DFT results

compound	space group	system	method	remark	result
AlH(CH3) adsorbed on Al-terminated RuAl(100) precovered with 2.5 acac per nm²	-	1.61 nm² cell, acac: acetylacetonate	r2SCAN+rVV10//rev-vdW-DF2	the same calculation in rev-vdW-DF2 missed its lab check on clean surfaces	formation energy (against Al(s) and CH4(g)) -0.89 eV
CH3CHI adsorbed on Mo(110) precovered with 3.6 PF3 per nm²	-	1.12 nm² cell	optB88-vdW//rev-vdW-DF2	the same calculation in rev-vdW-DF2 missed its lab check on clean surfaces	formation energy (against CH4(g), HI(g) and H2(g)) 1.79 eV
atomic Al adsorbed on Al/Rh-terminated RhAl(110) precovered with 4.9 AlCl per nm²	-	1.01 nm² cell	RPBE//rev-vdW-DF2	the same calculation in rev-vdW-DF2 missed its lab check on clean surfaces	formation energy (against Al(s)) 0.07 eV; change in adsorption energy from the clean surface (positive if weaker) 0.43 eV
PtAl2	Fm-3m	neutral Al vacancy, rich limits set by the pure elements or spontaneous vacancies, ignoring other compounds	RPBE on r2SCAN geometries	not checked against measurements	formation energy (Pt-rich) 0.80 eV; formation energy (Al-rich) 2.12 eV
oxygen interstitial near the heterointerface of an amorphous HfO2 film on amorphous SiO2	-	4.0 Å into the amorphous SiO2 from interface 1, bonded to 2 O at charge +2, bonded to 3 Hf at charge -2, Fermi level at the VBM of amorphous HfO2, against O2 molecules	HISS	one site in one model; its depth differs with its charge; not checked against measurements	formation energy (charge +2) -1.32 eV; formation energy (charge +1) -0.20 eV
interstitial oxygen in amorphous gallium zinc oxide (Ga:Zn = 1:1)	-	at a site where it rests at charge 0 as a peroxide ion, with O bonded to Ga at 1.92 Å, Ga at 1.93 Å, and O bonded to Zn at 2.04 Å, Zn at 2.13 Å, Fermi level at the conduction band minimum, against ½O2	DD-PBE0	a learned potential made the glass; not checked against measurements, and a related check on crystals missed; one site in one model; may include the glass's own relaxation	formation energy (charge 0) 1.16 eV
oxygen vacancy near the Al2O3/In0.5Ga0.5As(110) interface	-	0.8 Å into the amorphous Al2O3 from interface 2, the lower (110) face of In0.5Ga0.5As against Al2O3, at a site bonded to 2 Al + 1 Ga, Fermi level at the VBM of In0.5Ga0.5As, against O2 molecules	hybrid DFT (HSE06)	one site in one model; not converged with the cell's size; not checked against measurements	formation energy (charge -2) 7.50 eV
N on O's site near the interface of SiO2 on the polar faces of GaN	-	5.8 Å into the amorphous SiO2 from interface 1, the Ga face, (0001), of GaN against SiO2, at a site bonded to 2 Si, Fermi level at the VBM of GaN, against N2 molecules and O2 molecules	hybrid DFT (HSE06)	one site in one model; not checked against measurements	formation energy (charge +1) 4.81 eV; formation energy (charge 0) 5.21 eV; formation energy (charge -1) 7.87 eV